Computed values

compound; symmetry; case; theory; calculated band gap [eV]
Ru8Ga; I4/mmm, No. 139; in the Cu8Ga lattice; HSE06; 0.00